Computed values

compound & symmetry & case & functional & result \\
\hline
wurtzite Si$_{0.5}$Ge$_{0.5}$ & P6$_{3}$mc & - & DFT-PBEsol & volume per atom 21.2 Å³/atom \\
PdPtAgGa & I4/mmm & -1% biaxial strain in the (001) plane & DFT-PBEsol & electronic density of states near the Fermi level (within about 0.2 eV) 0.248 states/eV per atom; strain energy E$_{s}$ 1.635 meV per atom; mean in-plane stress σ$_{∥}$ (positive = tensile) -1.666 GPa \\